DFT results

When rhombohedral ordered Cd₀.₂₅Hg₀.₇₅Se₀.₂₅Te₀.₇₅ (R3m) is calculated with HISS, the electron effective mass is 0.04 m_e. We ran optB86b-vdW on rhombohedral ordered Cd₀.₈Hg₀.₂S₀.₈Se₀.₂ (R3m) and found that its electron effective mass is 0.05 m_e. When CdMgAsO4F (C2/c) is calculated with DFT-PBEsol, the electron effective mass is 0.33 m_e. When monoclinic BrHINa (Pm) is calculated with DFT-PBEsol, the electron effective mass is 0.31 m_e.